Computed values

compound, system, method, remark, bulk-referenced IP on the positive side of the polarization [eV], ionisation potential from the bulk valence band maximum at the negatively polarised face [eV]
Pca2_1 ZrO2 (101) slab in vacuum (8 cation layers), "c as polar axis, positive polar surface functionalized with OH⁻ and negative one with H⁺, areal density 1 per 37 Å² each", one-shot HSE06 on r2SCAN+rVV10 orbitals and geometries, this method missed its lab check; sensitive to the arrangement of H; the k-mesh can miss a band edge, 6.98, 6.93
a free-standing (101) film of 8 cation layers cut from polar orthorhombic (Pca21) Hf0.5Zr0.5O2, "polar axis c, Hf and Zr in alternate planes, with 2 H2O taken up on each face per 37 Å² cell", r2SCAN+rVV10, the same calculation in HSE06 missed its lab check; it may have no barrier to the lower form; sensitive to the arrangement of H; only metastable; the k-mesh can miss a band edge, 4.90, 7.89
a free-standing (001) film of 6 cation layers cut from polar orthorhombic (Pca21) HfO2, "polar axis c, 1×2 cell, with 3 × (F⁻ added on the positive face and O replaced by F on the negative face) per 52 Å² cell", r2SCAN+rVV10, the same calculation in HSE06 missed its lab check; it may have no barrier to the lower form; only metastable; the k-mesh can miss a band edge, 7.74, 8.33